crystal, symmetry, theory, ΔE(2+ → 3+) [eV per ion], volume contraction on going from the divalent to the trivalent state [%]
YbCu2 intermetallic, Fd-3m, r²SCAN+U, 0.27, 4.3